- Y2ZnIn [P4/mmm], +1.2% uniaxial strain along [001]: WC DOS within ~0.2 eV of E_F 0.752 states/eV per atom, mean magnitude of the group velocity on the Fermi surface 3.167 10⁵ m/s
- PbGeP2 [I-42d], on the lattice of CdGeP2: rev-vdW-DF2 DOS within ~0.2 eV of E_F 0.332 states/eV per atom
- tetragonal dinickel boride (Ni2B) [I4/mcm], at a pressure of 4.5 GPa: LDA DOS within ~0.2 eV of E_F 0.598 states/eV per atom
- Ru2Co2Ni [P2/m]: r²SCAN DOS within ~0.2 eV of E_F 1.033 states/eV per atom, spin polarization P close to the Fermi level -29.73 %, maximum spin magnetic moment on a single atom 2.073 μB
- rhombohedral ZnAgMgSr [R3m]: r²SCAN+SOC DOS within ~0.2 eV of E_F 0.529 states/eV per atom, mean magnitude of the group velocity on the Fermi surface 6.566 10⁵ m/s
- monoclinic Cu2La2Mg2Si3Ge [C2], same cell size and shape as Mg2La2Ag2Si3Ge: HISS DOS within ~0.2 eV of E_F 0.320 states/eV per atom
- rhombohedral Cu3Mg2S4Te [R3m]: rVV10 DOS within ~0.2 eV of E_F 0.663 states/eV per atom
- tetragonal InZrSc2 [P4/mmm]: PBEsol DOS within ~0.2 eV of E_F 0.964 states/eV per atom, mean magnitude of the group velocity on the Fermi surface 2.802 10⁵ m/s
- tetragonal GaSr2Ba [P4/mmm]: BLYP DOS within ~0.2 eV of E_F 1.309 states/eV per atom, mean magnitude of the group velocity on the Fermi surface 2.520 10⁵ m/s
- tetragonal CuSr2 [I4/mcm]: r²SCAN DOS within ~0.2 eV of E_F 0.791 states/eV per atom, direction-averaged Drude plasma frequency 3.595 eV, in-plane Drude plasma frequency 3.537 eV, ħω_p,c 3.709 eV, ρ × λ (directional average) 19.28 10⁻¹⁶ Ω m², ab-plane ρ × λ 19.86 10⁻¹⁶ Ω m²
- trigonal GeSiCSn [P3m1]: LAK DOS within ~0.2 eV of E_F 0.021 states/eV per atom
- tetragonal SnTa2Mg [P4/mmm], same cell size and shape as MgZr2Sn: r²SCAN DOS within ~0.2 eV of E_F 0.523 states/eV per atom, mean magnitude of the group velocity on the Fermi surface 4.532 10⁵ m/s, direction-averaged Drude plasma frequency 4.215 eV, in-plane Drude plasma frequency 3.871 eV, ħω_p,c 4.829 eV, ρ × λ (directional average) 16.73 10⁻¹⁶ Ω m²
- B8 aluminum monophosphide, at a pressure of 8 GPa: HSE12s DOS within ~0.2 eV of E_F 0.090 states/eV per atom
- alpha-titanium, ε_biax = +1.2% in the (10-10) plane: r²SCAN DOS within ~0.2 eV of E_F 0.967 states/eV per atom, mean magnitude of the group velocity on the Fermi surface 3.016 10⁵ m/s, energy difference ΔE with respect to the unstrained lattice 3.348 meV/atom, average in-plane stress (tensile positive) 2.368 GPa
- AuCd-type IrMo, uniaxial strain ∥ [001]: -2%: PBEsol DOS within ~0.2 eV of E_F 0.647 states/eV per atom, mean magnitude of the group velocity on the Fermi surface 5.941 10⁵ m/s, stress along the uniaxial loading direction (positive for tension) -10.97 GPa
- rhombohedral GaPdSrBa [R3m], at a pressure of 2 GPa: MS1 DOS within ~0.2 eV of E_F 0.983 states/eV per atom, mean magnitude of the group velocity on the Fermi surface 3.252 10⁵ m/s